formula, space group, theory, density of states within about 0.4 eV of the Fermi level [states/eV per atom]
NbCoGe2, #129, HSE06 hybrid DFT, 0.356